First-principles data

gas-phase fragmentation [CHFClBr]⁻ (weakly associated fragments) → [CHFBr]⁻ + Cl
functional: ωB97M-V//ωB97X-D3(BJ)
remark: not checked against measurements
reaction energy for dissociation at 0 K: 3.11 eV

gas-phase reaction CoF2Cl⁻ → CoFCl + F⁻
functional: ωB97M-V//ωB97X-D3(BJ)
remark: not checked against measurements
reaction energy for dissociation at 0 K: 3.68 eV

gas-phase dissociation BMe2(NH3)⁺ → BMe2 + NH3⁺
functional: ωB97M-V//ωB97X-D3(BJ)
remark: not checked against measurements
reaction energy for dissociation at 0 K: 6.46 eV

gas-phase dissociation TaCl4(OEt)⁻ → TaCl3(OEt)⁻ + Cl
functional: ωB97M-V//ωB97X-D3(BJ)
remark: not checked against measurements; far from the other functionals; spin-contaminated
reaction energy for dissociation at 0 K: 4.46 eV

the gas-phase dissociation VH4⁺ (rearranged) → VH3 + H⁺
functional: ωB97M-V//ωB97X-D3(BJ)
remark: not checked against measurements
reaction energy for dissociation at 0 K: 8.64 eV

gas-phase dissociation EtCOMe⁺ → CH3CO⁺ + C2H5, parent molecule: 2-butanone
functional: ωB97M-V//ωB97X-D3(BJ)
remark: not checked against measurements
reaction energy for dissociation at 0 K: 1.06 eV

gas-phase reaction RuF5⁻ → RuF4 + F⁻
functional: ωB97M-V//ωB97X-D3(BJ)
remark: not checked against measurements; a ground state's spin is unsure
reaction energy for dissociation at 0 K: 3.95 eV

the gas-phase dissociation MoCpH(CO)3⁻ (rearranged) → MoCp(CO)3⁻ + H
functional: ωB97M-V//ωB97X-D3(BJ)
remark: not checked against measurements; far from the other functionals
reaction energy for dissociation at 0 K: 0.66 eV

SbI⁺ → I⁺ + Sb (gas phase)
functional: ωB97M-V//ωB97X-D3(BJ)
remark: not checked against measurements
reaction energy for dissociation at 0 K: 4.31 eV

Cl loss from Si(GeH3)Cl3⁺ to give Si(GeH3)Cl2⁺ in the gas phase
functional: ωB97M-V//ωB97X-D3(BJ)
remark: not checked against measurements
reaction energy for dissociation at 0 K: 2.18 eV

GaO(OH)⁺ → GaO⁺ + OH (gas phase)
functional: ωB97M-V//ωB97X-D3(BJ)
remark: not checked against measurements; unsure, as CCSD(T) disagrees
reaction energy for dissociation at 0 K: 3.61 eV

formation of the F⁺ fragment ion from gaseous HfF(NH3)⁺ by neutral loss of Hf(NH3)
functional: ωB97M-V//ωB97X-D3(BJ)
remark: not checked against measurements; spin-contaminated
reaction energy for dissociation at 0 K: 18.76 eV

gas-phase dissociation InMe(NEtMe)⁻ → In(NEtMe) + CH3⁻
functional: ωB97M-V//ωB97X-D3(BJ)
remark: not checked against measurements
reaction energy for dissociation at 0 K: 2.37 eV

gas-phase dissociation Si(tBu)Cl2⁺ → Si(tBu)Cl + Cl⁺
functional: ωB97M-V//ωB97X-D3(BJ)
remark: not checked against measurements
reaction energy for dissociation at 0 K: 9.42 eV

gas-phase dissociation GeCl2(NEt2)⁺ → GeCl2 + NEt2⁺ (rearranged)
functional: ωB97M-V//ωB97X-D3(BJ)
remark: not checked against measurements; the ion is at best metastable
reaction energy for dissociation at 0 K: -1.00 eV

gas-phase dissociation VO(OiPr)2⁻ → V(OiPr)2 + O⁻
functional: ωB97M-V//ωB97X-D3(BJ)
remark: not checked against measurements
reaction energy for dissociation at 0 K: 5.67 eV

gas-phase dissociation AgCl(PMe3)⁺ → Ag(PMe3) + Cl⁺
functional: ωB97M-V//ωB97X-D3(BJ)
remark: not checked against measurements
reaction energy for dissociation at 0 K: 8.95 eV

gas-phase dissociation SbCl3(NH3)⁻ (in loosely held pieces) → SbCl2(NH3)⁻ (as loosely held pieces) + Cl
functional: ωB97M-V//ωB97X-D3(BJ)
remark: not checked against measurements; a ground state's spin is unsure
reaction energy for dissociation at 0 K: 3.26 eV

gas-phase dissociation MoCp(allyl)(CO)2⁻ (rearranged) → Mo(allyl)(CO)2⁻ + Cp
functional: ωB97M-V//ωB97X-D3(BJ)
remark: not checked against measurements
reaction energy for dissociation at 0 K: 3.44 eV

the gas-phase dissociation AlH3(SMe2)⁻ (in loosely held pieces) → AlH3⁻ + Me2S
functional: ωB97M-V//ωB97X-D3(BJ)
remark: not checked against measurements
reaction energy for dissociation at 0 K: 1.01 eV

gas-phase dissociation GeMe(SiH3)⁺ → Ge(SiH3)⁺ + CH3
functional: ωB97M-V//ωB97X-D3(BJ)
remark: not checked against measurements
reaction energy for dissociation at 0 K: 2.42 eV

cleavage of an isolated Lu(OH)⁺ ion into OH⁺ and a neutral lutetium atom
functional: ωB97M-V//ωB97X-D3(BJ)
remark: not checked against measurements; an atom's spin-orbit lowering may be too small
reaction energy for dissociation at 0 K: 12.21 eV

gas-phase dissociation Hf(SiMe3)(OMe)3⁻ → Hf(OMe)3⁻ + SiMe3
functional: ωB97M-V//ωB97X-D3(BJ)
remark: not checked against measurements; the ion is at best metastable; a dipole-bound anion wouldn't show in this basis
reaction energy for dissociation at 0 K: 2.16 eV

Br loss from MoBr2(CO)3⁺ to give MoBr(CO)3⁺ in the gas phase
functional: ωB97M-V//ωB97X-D3(BJ)
remark: not checked against measurements; far from the other functionals
reaction energy for dissociation at 0 K: 2.58 eV

gas-phase dissociation CuCp(N2)⁺ → CuCp + N2⁺
functional: ωB97M-V//ωB97X-D3(BJ)
remark: not checked against measurements; a structure keeps a stray imaginary mode
reaction energy for dissociation at 0 K: 9.36 eV

the gas-phase dissociation WOF⁺ → WO + F⁺
functional: ωB97M-V//ωB97X-D3(BJ)
remark: not checked against measurements; a ground state's spin is unsure
reaction energy for dissociation at 0 K: 14.41 eV

formation of the F⁺ fragment ion from gaseous SiF(NH3)⁺ by neutral loss of Si(NH3)
functional: ωB97M-V//ωB97X-D3(BJ)
remark: not checked against measurements
reaction energy for dissociation at 0 K: 17.62 eV

gas-phase dissociation Hf(SiH3)(OMe)3⁻ → Hf(OMe)3⁻ + SiH3
functional: ωB97M-V//ωB97X-D3(BJ)
remark: not checked against measurements; the ion is at best metastable; a dipole-bound anion wouldn't show in this basis
reaction energy for dissociation at 0 K: 2.42 eV

gas-phase reaction PFBr2⁻ → PFBr + Br⁻
functional: ωB97M-V//ωB97X-D3(BJ)
remark: not checked against measurements
reaction energy for dissociation at 0 K: 0.94 eV

F loss from CoF3⁺ to give CoF2⁺ in the gas phase
functional: ωB97M-V//ωB97X-D3(BJ)
remark: not checked against measurements; a ground state's spin is unsure
reaction energy for dissociation at 0 K: 0.83 eV

the gas-phase dissociation AlS⁻ → Al⁻ + S
functional: ωB97M-V//ωB97X-D3(BJ)
remark: not checked against measurements
reaction energy for dissociation at 0 K: 6.51 eV

gas-phase cleavage of the Co⁺–H bond in CoH⁺ to give Co⁺ and H
functional: ωB97M-V//ωB97X-D3(BJ)
remark: not checked against measurements; the double hybrid and the other functionals disagree
reaction energy for dissociation at 0 K: 2.01 eV